Simulation summary

| formula | system | method | remark | result |
|---|---|---|---|---|
| amorphous SiO2 with 4.1 OH per nm² | reaction Ru(tmm)(CO)3 → Ru(tmm)(CO)2* + CO (Ru(tmm)(CO)3 = tricarbonyl(trimethylenemethane)ruthenium) at a full inhibitor layer of (dimethylamino)dimethyl(octyl)silane (bound by SiMe2(nOct)(NMe2) + H* → SiC10H23* + C2H7N; 2.8 per nm²), less one molecule per cell,, 1.45 nm² cell, gas at 10 Pa | transition-state theory on rev-vdW-DF2//r2SCAN+rVV10 | not checked against measurements; an unconfirmed saddle; one patch of a glass that a learned potential made; the reference layer relaxed to a lower form; the separated products may be too high; the slab has a lower form; with estimated vibrations | log10 of the net turnover frequency in s⁻¹ at 150 °C, neglecting competing reactions -17.5; log10 of the net turnover frequency in s⁻¹ at 250 °C, neglecting competing reactions -14.5; log10 of the net turnover frequency in s⁻¹ at 350 °C, neglecting competing reactions -12.4 |
| bare Ru(0001) | reaction CH3S* + H2O → MeSH + OH* at a full inhibitor layer of methanethiol (bound by MeSH → CH3S* + ½ H2; 6.3 per nm²), 1.57 nm² cell, gas at 10 Pa | transition-state theory on r2SCAN+rVV10 | this method missed its lab check on layers' densities and losses; a higher saddle may lie on the way; the loss may only thin the layer | log10 of the net turnover frequency in s⁻¹ at 150 °C, neglecting competing reactions -13.0; log10 of the net turnover frequency in s⁻¹ at 250 °C, neglecting competing reactions -9.5; log10 of the net turnover frequency in s⁻¹ at 350 °C, neglecting competing reactions -7.1; log10 of the net turnover frequency in s⁻¹ at 450 °C, neglecting competing reactions -5.4 |
| bare Cu(111) surface | reaction Ru(EtCp)2 → C14H17Ru* + H* (by C-H scission; Ru(EtCp)2 = bis(ethylcyclopentadienyl)ruthenium) at a full inhibitor layer of thiophene (bound by thiophene → C4H3S* + ½ H2; 4.7 per nm²), less one molecule per cell,, 1.48 nm² cell, gas at 10 Pa | transition-state theory on optB88-vdW//r2SCAN+rVV10 | not checked against measurements; assumes that the H is carried off; with estimated vibrations | log10 of the net turnover frequency in s⁻¹ at 150 °C, neglecting competing reactions -10.2; log10 of the net turnover frequency in s⁻¹ at 250 °C, neglecting competing reactions -8.4; log10 of the net turnover frequency in s⁻¹ at 350 °C, neglecting competing reactions -7.1 |
| amorphous Si3N4 functionalized with fluorine at 4.3 atoms/nm² and NH at 4.3 groups/nm² | reaction F* + Hf(OtBu)4 → OtBu* + HfF(OtBu)3 (Hf(OtBu)4 = tetrakis(tert-butoxo)hafnium), 1.16 nm² cell, gas at 10 Pa | transition-state theory on ωB97M-V//r2SCAN+rVV10 | r2SCAN+rVV10 missed its lab check on sticking probabilities; crowded by its periodic images; its edge-sharing tetrahedra may be unusually reactive; one patch of a glass that a learned potential made; the slab has a lower form; with estimated vibrations | log10 of the net turnover frequency in s⁻¹ at 150 °C, neglecting competing reactions -3.2; log10 of the net turnover frequency in s⁻¹ at 250 °C, neglecting competing reactions -3.6; log10 of the net turnover frequency in s⁻¹ at 350 °C, neglecting competing reactions -3.9; log10 of the net turnover frequency in s⁻¹ at 450 °C, neglecting competing reactions -4.1 |
| a-HfO2 surface covered with fluorine at 6.7 atoms/nm² | reaction [C6H6N]H* + Ru(EtCp)2 → [C6H6N]Ru(EtCp)* + EtCpH (Ru(EtCp)2 = bis(ethylcyclopentadienyl)ruthenium) at a full inhibitor layer of aniline (bound by aniline → aniline*; 3.3 per nm²), less one molecule per cell,, 1.19 nm² cell, gas at 10 Pa | transition-state theory on ωB97M-V//r2SCAN+rVV10 | not checked against measurements; an unconfirmed saddle; one patch of a glass that a learned potential made; other bonds change too; the slab has a lower form; with estimated vibrations | log10 of the net turnover frequency in s⁻¹ at 150 °C, neglecting competing reactions -29.9; log10 of the net turnover frequency in s⁻¹ at 250 °C, neglecting competing reactions -24.3; log10 of the net turnover frequency in s⁻¹ at 350 °C, neglecting competing reactions -20.6 |
| TiN (100), bare | reaction NiCp2 → Ni(C5H5)* + C5H5* (NiCp2 = bis(cyclopentadienyl)nickel) at a full inhibitor layer of butanethiol (bound by BuSH → C4H9S* + ½ H2; 5.6 per nm²), 1.78 nm² cell, gas at 10 Pa | transition-state theory on r2SCAN+rVV10 | not checked against measurements; from a constrained structure, not a true saddle; the final products' energy is unknown; the inhibitors move aside, over an unknown barrier; the reference layer relaxed to a lower form; with estimated vibrations | log10 of the net turnover frequency in s⁻¹ at 150 °C, neglecting competing reactions -76.6; log10 of the net turnover frequency in s⁻¹ at 250 °C, neglecting competing reactions -62.0; log10 of the net turnover frequency in s⁻¹ at 350 °C, neglecting competing reactions -52.0 |
| bare TiSi2(001) in the C54 phase | reaction [C2H3O2]* + Hf(NMe2)4 → NMe2* + [C2H3O2]Hf(NMe2)3* (Hf(NMe2)4 = tetrakis(dimethylamido)hafnium) at a full inhibitor layer of acetic acid (bound by AcOH → C2H3O2* + H*; 3.2 per nm²), 1.57 nm² cell, gas at 10 Pa | transition-state theory on r2SCAN+rVV10 | not checked against measurements; from a constrained structure, not a true saddle; the product can fall back, so it assumes a further step that takes 1 s; the slab has a lower form; with estimated vibrations | log10 of the net turnover frequency in s⁻¹ at 150 °C, neglecting competing reactions -15.1; log10 of the net turnover frequency in s⁻¹ at 250 °C, neglecting competing reactions -16.1; log10 of the net turnover frequency in s⁻¹ at 350 °C, neglecting competing reactions -16.8 |
| amorphous Ta2O5 surface bearing 4.7 OH groups per nm² | reaction MoCl5 → MoCl4* + Cl* at a full inhibitor layer of acetylacetone (enol) (bound by Hacac + OH* → C5H7O2* + H2O; 3.1 per nm²), 1.27 nm² cell, gas at 10 Pa | transition-state theory on optB88-vdW//r2SCAN+rVV10 | not checked against measurements; a product has no bond to the surface, and might desorb; a surface atom is drawn up, over an unknown barrier; from a constrained structure, not a true saddle; one patch of a glass that a learned potential made; other bonds change too; the product can fall back, so it assumes a further step that takes 1 s; the slab has a lower form; with estimated vibrations | log10 of the net turnover frequency in s⁻¹ at 400 °C, neglecting competing reactions 2.9; log10 of the net turnover frequency in s⁻¹ at 550 °C, neglecting competing reactions 0.8 |
| bare W(110) surface | reaction [C6H5O3P]H* + HfCl4 → [C6H5O3P]HfCl3* + HCl at a full inhibitor layer of phenylphosphonic acid (bound by PhPO3H2 → PC6H6O3* + ½ H2; 2.0 per nm²), 1.48 nm² cell, gas at 10 Pa | transition-state theory on rev-vdW-DF2//r2SCAN+rVV10 | not checked against measurements; with estimated vibrations | log10 of the net turnover frequency in s⁻¹ at 150 °C, neglecting competing reactions 3.9; log10 of the net turnover frequency in s⁻¹ at 250 °C, neglecting competing reactions 3.2; log10 of the net turnover frequency in s⁻¹ at 350 °C, neglecting competing reactions 2.5 |